Computed values

formula & space group & case & method & remark & result \\
\hline
Sn$_2$Lu & Cmcm, #63 & r2SCAN structure, axes c < a < b & HSE06 + Boltzmann transport with a constant relaxation time & the same calculation in r2SCAN missed its lab check on Hall coefficients for a constant mean free path; the mean Hall coefficient's sign depends on the scattering that is assumed & weak-field ordinary Hall coefficient at 295 K with the magnetic field along the a axis -0.895 ×10⁻¹⁰ m³/C; ordinary Hall effect (OHE) coefficient in a weak b-axis magnetic field at 295 K (negative for electrons) -1.16 ×10⁻¹⁰ m³/C; ordinary weak-field Hall coefficient at 295 K with the field along the c axis (negative for electron-like carriers) -1.54 ×10⁻¹⁰ m³/C; orientation-averaged normal Hall coefficient at 295 K (low field, negative for n-type conduction) -1.20 ×10⁻¹⁰ m³/C \\
rock-salt tantalum carbide & Fm$\bar{3}$m, #225 & r2SCAN structure & HSE06 + Boltzmann transport with a constant mean free path & the same calculation in r2SCAN missed its lab check & ordinary Hall effect (OHE) coefficient at 295 K (weak field, negative for electrons) -0.978 ×10⁻¹⁰ m³/C \\
PtBaSb & P$\bar{6}$m2, #187 & r2SCAN structure & HSE06 + Boltzmann transport with a constant mean free path & the same calculation in r2SCAN missed its lab check; without dispersion, so weakly bound layers or chains may lie too far apart; so anisotropic that a polycrystal's value can lie far from the mean & weak-field ordinary Hall coefficient at 295 K with the magnetic field along the a axis 7.56 ×10⁻¹⁰ m³/C; ordinary weak-field Hall coefficient at 295 K with the field along the c axis (negative for electron-like carriers) 5.76 ×10⁻¹⁰ m³/C; orientation-averaged normal Hall coefficient at 295 K (low field, negative for n-type conduction) 6.96 ×10⁻¹⁰ m³/C \\
RuLuGe & Pnma, #62 & r2SCAN structure, axes b < a < c & r²SCAN with spin–orbit coupling + Boltzmann transport with a constant mean free path & the same calculation in r2SCAN missed its lab check; so anisotropic that a polycrystal's value can lie far from the mean & weak-field ordinary Hall coefficient at 295 K with the magnetic field along the a axis 3.89 ×10⁻¹⁰ m³/C; ordinary Hall effect (OHE) coefficient in a weak b-axis magnetic field at 295 K (negative for electrons) 6.02 ×10⁻¹⁰ m³/C; ordinary weak-field Hall coefficient at 295 K with the field along the c axis (negative for electron-like carriers) 4.31 ×10⁻¹⁰ m³/C; orientation-averaged normal Hall coefficient at 295 K (low field, negative for n-type conduction) 4.74 ×10⁻¹⁰ m³/C \\
GaCu$_2$Sr & R$\bar{3}$m, #166 & - & RPBE + Boltzmann transport with electron-phonon scattering & the same calculation in r2SCAN missed its lab check on Hall coefficients for a constant mean free path; so anisotropic that a polycrystal's value can lie far from the mean; may not be converged; the functionals disagree on the Hall coefficient's sign & weak-field ordinary Hall coefficient at 295 K with the magnetic field along the a axis -0.223 ×10⁻¹⁰ m³/C; ordinary weak-field Hall coefficient at 295 K with the field along the c axis (negative for electron-like carriers) -0.267 ×10⁻¹⁰ m³/C; orientation-averaged normal Hall coefficient at 295 K (low field, negative for n-type conduction) -0.238 ×10⁻¹⁰ m³/C; lattice-scattering-limited Hall mobility at 295 K based on averages over directions 1.5 cm2/V·s \\
Pb$_3$RuLa$_5$ & P6$_3$/mcm, #193 & r2SCAN structure & PBEsol + Boltzmann transport with a constant mean free path & the same calculation in r2SCAN missed its lab check; the mean Hall coefficient's sign depends on the scattering that is assumed; so anisotropic that a polycrystal's value can lie far from the mean & weak-field ordinary Hall coefficient at 295 K with the magnetic field along the a axis 2.62 ×10⁻¹⁰ m³/C; ordinary weak-field Hall coefficient at 295 K with the field along the c axis (negative for electron-like carriers) 8.88 ×10⁻¹⁰ m³/C; orientation-averaged normal Hall coefficient at 295 K (low field, negative for n-type conduction) 4.71 ×10⁻¹⁰ m³/C \\
HfRuSi & P-62m & r2SCAN structure & r²SCAN + Boltzmann transport with a constant mean free path & this method missed its lab check; so anisotropic that a polycrystal's value can lie far from the mean & weak-field ordinary Hall coefficient at 295 K with the magnetic field along the a axis -3.32 ×10⁻¹⁰ m³/C; ordinary weak-field Hall coefficient at 295 K with the field along the c axis (negative for electron-like carriers) -7.07 ×10⁻¹⁰ m³/C; orientation-averaged normal Hall coefficient at 295 K (low field, negative for n-type conduction) -4.57 ×10⁻¹⁰ m³/C \\
InAu$_2$Y$_2$ & P4/mbm, #127 & r2SCAN structure & PBEsol + Boltzmann transport with a constant mean free path & the same calculation in r2SCAN missed its lab check; the mean Hall coefficient's sign depends on the scattering that is assumed; so anisotropic that a polycrystal's value can lie far from the mean & weak-field ordinary Hall coefficient at 295 K with the magnetic field along the a axis 1.32 ×10⁻¹⁰ m³/C; ordinary weak-field Hall coefficient at 295 K with the field along the c axis (negative for electron-like carriers) -1.17 ×10⁻¹⁰ m³/C; orientation-averaged normal Hall coefficient at 295 K (low field, negative for n-type conduction) 0.493 ×10⁻¹⁰ m³/C \\
kotulskite (PdTe) & P63/mmc & - & PBEsol + Boltzmann transport with electron-phonon scattering & the same calculation in r2SCAN missed its lab check on Hall coefficients for a constant mean free path; may not be converged & weak-field ordinary Hall coefficient at 295 K with the magnetic field along the a axis 1.16 ×10⁻¹⁰ m³/C; ordinary weak-field Hall coefficient at 295 K with the field along the c axis (negative for electron-like carriers) -1.74 ×10⁻¹⁰ m³/C; orientation-averaged normal Hall coefficient at 295 K (low field, negative for n-type conduction) 0.193 ×10⁻¹⁰ m³/C; lattice-scattering-limited Hall mobility at 295 K based on averages over directions 0.81 cm2/V·s \\
OsTa$_2$B$_2$ & P4/mnc, #128 & r2SCAN structure & PBEsol + Boltzmann transport with a constant relaxation time & the same calculation in r2SCAN missed its lab check on Hall coefficients for a constant mean free path; the mean Hall coefficient's sign depends on the scattering that is assumed & weak-field ordinary Hall coefficient at 295 K with the magnetic field along the a axis 2.53 ×10⁻¹⁰ m³/C; ordinary weak-field Hall coefficient at 295 K with the field along the c axis (negative for electron-like carriers) -7.31 ×10⁻¹⁰ m³/C; orientation-averaged normal Hall coefficient at 295 K (low field, negative for n-type conduction) -0.752 ×10⁻¹⁰ m³/C \\
Ir$_3$La$_7$ & P6$_3$mc, #186 & r2SCAN structure & r²SCAN + Boltzmann transport with a constant mean free path & this method missed its lab check & weak-field ordinary Hall coefficient at 295 K with the magnetic field along the a axis 5.04 ×10⁻¹⁰ m³/C; ordinary weak-field Hall coefficient at 295 K with the field along the c axis (negative for electron-like carriers) 4.09 ×10⁻¹⁰ m³/C; orientation-averaged normal Hall coefficient at 295 K (low field, negative for n-type conduction) 4.72 ×10⁻¹⁰ m³/C \\
thallium monotelluride & I4/mcm, #140 & r2SCAN structure & r²SCAN + Boltzmann transport with a constant relaxation time & this method missed its lab check on Hall coefficients for a constant mean free path; without dispersion, so weakly bound layers or chains may lie too far apart; a component's sign depends on the scattering that is assumed; so anisotropic that a polycrystal's value can lie far from the mean & weak-field ordinary Hall coefficient at 295 K with the magnetic field along the a axis -4.65 ×10⁻¹⁰ m³/C; ordinary weak-field Hall coefficient at 295 K with the field along the c axis (negative for electron-like carriers) 34.1 ×10⁻¹⁰ m³/C; orientation-averaged normal Hall coefficient at 295 K (low field, negative for n-type conduction) 8.27 ×10⁻¹⁰ m³/C \\